Li5CuO4 [C2/m] | r²SCAN | effective mass of electrons: 1.17 m₀
Ag5Cu [P-3m1], manganese on the copper site (MnCu), 1/4 substitution | HSE06 | electronic density of states near the Fermi level (within about 0.4 eV): 0.241 states/eV per atom | spin polarisation in the vicinity of the Fermi level: -6.86 % | total spin magnetic moment of the cell: 4.574 Bohr magnetons | highest spin moment of any atom: 4.639 Bohr magnetons
YScTi2O7 [C2], nitrogen on the oxygen site (NO) (site 3 of 4), doped with 7.14% nitrogen | HSE06 | computed widest gap in the density of states around E_F: 2.131 eV | computed electronic gap between occupied and empty levels: 2.111 eV | total spin magnetic moment of the cell: 1 Bohr magnetons | highest spin moment of any atom: 0.566 Bohr magnetons
(100)-oriented CsHIF7 surface [P-1], 10.2 Å slab | r²SCAN+SOC (remark: doubtful: it includes the strain energy of another functional's geometry) | surface energy per unit area: 0.18 J/m^2
chromium diphosphide (CrP2) [C2/m], (100) surface, 14.1 Å slab | r²SCAN+rVV10 | work function Φ: 4.70 eV
(110)-oriented Pt4Pd4Zn surface [I4/mmm], 17.4 Å slab | PBEsol | electronic density of states near the Fermi level (within about 0.2 eV): 1.227 states/eV per atom
La2Ru3Ni [R-3m], neutral ruthenium on the lanthanum site (RuLa), 24-atom host supercell, chemical potentials taken from the elemental phases | PET-OMat-S (machine-learned potential) | defect formation enthalpy ΔH_f: 2.65 eV
(001)-oriented CaMnF6 surface [Fm-3m], 12.1 Å slab | PBEsol | surface energy per unit area: 0.28 J/m^2
Sc7Ge2Te2 [Imm2], (010) surface, 13.7 Å film | r²SCAN | work function Φ: 3.76 eV
PdTeO3 [P21/m], N substituting for O (3-fold site), 1 in 18 | r²SCAN+rVV10 | total spin magnetic moment of the cell: 1 Bohr magnetons | highest spin moment of any atom: 0.444 Bohr magnetons
Ge3Si2 [C2/c], In substituting for Ge (site 1 of 3), 1 in 18 | HSE06 | computed widest gap in the density of states around E_F: 0.777 eV | computed electronic gap between occupied and empty levels: 0.000 eV; vs expt.: Si0.4Ge0.6 (alloy, amorphous): optical gap = 1.41 eV (film, hydrogenated alloy)
Sc3Rh2 [P-3m1] | PET-OMat-S (machine-learned potential) | C44: 38.62 GPa | polycrystalline Poisson's ratio ν (Hill average): 0.378 | longitudinal acoustic velocity (polycrystalline average): 4.923 km/s | transverse elastic wave velocity in the polycrystal: 2.178 km/s | elastic Debye temperature θ_D: 270.4 K
(001)-oriented Mg2Pd2Ga3 surface [C2/m], 18.6 Å slab | r²SCAN+SOC | work function Φ: 4.25 eV
AgZn2GaO4 [I-42m] | SevenNet-0 (machine-learned potential) (remark: without LO-TO splitting) | top zone-centre optical mode: 601 cm^-1
(010)-oriented ScPdAu4 surface [C2/m], 8.6 Å slab | r²SCAN+D3(BJ)-ATM | work function Φ: 4.87 eV
HfTiN2 [P-3m1], tantalum on the hafnium site (TaHf) (site 2 of 2), doped with 16.7% tantalum | LDA (VWN) | electronic density of states near the Fermi level (within about 0.4 eV): 0.377 states/eV per atom
Zn7S6Te [P1], chlorine on the sulfur site (ClS) (site 5 of 6), 1/12 substitution | WC (remark: doubtful: it includes the strain energy of another functional's geometry) | energy of substitution: 1.76 eV
LaPt4Ni [P-31m], Ga substituting for Pt (6-fold site), 1 in 24 | r²SCAN | electronic density of states near the Fermi level (within about 0.4 eV): 0.706 states/eV per atom
(10-10)-oriented Cu5Al surface [P-62m], 3.8 Å slab | HSE06 | work function Φ: 4.14 eV
Sr2CuCrO3S [P4/nmm], (100) surface, 9.7 Å film | HSE06 | average nearest-neighbor distance: 2.144 Å | distance between the top and bottom atomic planes of the slab: 8.113 Å | minimum distance between any two atoms: 1.813 Å
SnGe9 [I-4m2], bismuth on the tin site (BiSn), 1/5 substitution | r²SCAN | electronic density of states near the Fermi level (within about 0.4 eV): 0.144 states/eV per atom
Mg2MnIr5B2 [P4/mbm] | MS-B86bl (remark: not the ground state) | electronic density of states near the Fermi level (within about 0.4 eV): 0.344 states/eV per atom | spin polarisation in the vicinity of the Fermi level: 32.74 % | highest spin moment of any atom: 2.945 Bohr magnetons
(010)-oriented V2Pt3Pd surface [Cmmm], 11.4 Å slab | PBEsol | electronic density of states near the Fermi level (within about 0.2 eV): 1.328 states/eV per atom | spin polarisation in the vicinity of the Fermi level: 30.60 % | highest spin moment of any atom: 1.724 Bohr magnetons
MgHg2SSe2 [Cmc21] | r²SCAN+D3(BJ)-ATM | average volume per atom: 26.8 Å3/atom